First-principles data

formula; space group; system; method; remark; result; expt.
K5AuP2; R-3m; -; DFT (PBEsol); doubtful; "mean high-frequency relative permittivity 6.116; zero-frequency electronic refractive index (directional average) 2.473"; -
SnGeO3; #63; -; DFT (PBEsol); doubtful; "mean high-frequency relative permittivity 8.395; zero-frequency electronic refractive index (directional average) 2.897"; -
SnC; P63mc; -; DFT (PBEsol); doubtful; "mean high-frequency relative permittivity 10.12; zero-frequency electronic refractive index (directional average) 3.180"; -
Ba2PBr; #166; -; EV93; -; "mean high-frequency relative permittivity 4.916; zero-frequency electronic refractive index (directional average) 2.217"; -
rubidium strontium antimonide RbSrSb; #194; -; DFT (PBEsol); doubtful; "mean high-frequency relative permittivity 9.002; zero-frequency electronic refractive index (directional average) 3.000"; -
SnHg3S4; P-43m; -; BLYP; doubtful; "mean high-frequency relative permittivity 10.51; zero-frequency electronic refractive index (directional average) 3.241"; -
YCdAsO; P4/nmm; -; DFT (PBEsol); doubtful; "mean high-frequency relative permittivity 11.89; zero-frequency electronic refractive index (directional average) 3.449"; -
cubic SrTiO3; #221; (111)-plane biaxial strain: +2.4%, cell clamped out of plane; PBEsol+U; -; "mean high-frequency relative permittivity 5.880; zero-frequency electronic refractive index (directional average) 2.425; linear birefringence (e-ray index minus o-ray index) -0.020"; "unstrained SrTiO3 (Pm-3m): electronic permittivity 6.2 (from n squared), refractive index 2.3977 (at 610 nm); unstrained SrTiO3 (phase not stated): size of the birefringence 0.001 (single crystal, 99% 18O-substituted, ferroelectric, approximate low-temperature maximum, zero field, rotating analyzer)"